DFT results

compound  space group  method  local spin moment on Pt [μB]
Pt  Fm-3m  BLYP  0.00